Simulation summary

HISS+SOC run on Ge2Sc2S2Te3 in R3m finished: calculated band gap = 0.98 eV